DFT results

Formula	System	Theory	Remark	Result
acid dissociation C8H5O4⁻ ⇌ C8H4O4²⁻ + H⁺ in aqueous solution	ligand, in any protonation state: phthalate	DLPNO-CCSD(T)/CBS//B3LYP-D4 plus ωB97M-V/SMD solvation with no outer waters and a literature proton hydration energy	the same calculation in ωB97M-V/SMD missed its lab check; the method's mean absolute error on like measurements is 3.2 log units	pKa at 25 °C 7.5
low-density a-InGaZnO4 (ρ = 4.75 g/cm³)	O vacancy (charge +1; the missing O was bonded to 2 In and 1 Ga; nearest metals Ga at 1.8 Å, In at 2.1 Å, Zn at 3.3 Å, In at 3.5 Å and In at 3.7 Å)	HSE06 on r²SCAN geometries	not checked against measurements; a learned potential made the glass; this form is never the stable one in HSE06	standard deviation of the whole ESR pattern from In, Ga and H hyperfine splittings 152.1 mT; standard deviation of the whole ESR pattern from In, Ga and H hyperfine splittings (without the nucleus that adds most) 40.8 mT; participation ratio of the spin (as a share of a cell of about 170 atoms) 0.043
charge-compensated B-doped HfO2, space group Pbcn (No. 60), 12.5% cation-site doping, 3.12% of O sites vacant	relaxed lattice parameters and positions (zero stress), one Hf28B4O62 SQS, no configurational averaging	r²SCAN+rVV10	-	volume per cation site 35.66 Å³
CHCC* → CHC* + C* on Al/Sc-terminated Al3Sc(111)	-	harmonic transition-state theory on r²SCAN+rVV10//rev-vdW-DF2	the same calculation in rev-vdW-DF2 missed its lab check on barriers; an adsorbed atom has sunk below the surface; a much lower path may exist	log10 of the backward rate constant in s⁻¹ (300 °C, per site at unit coverages) 2.5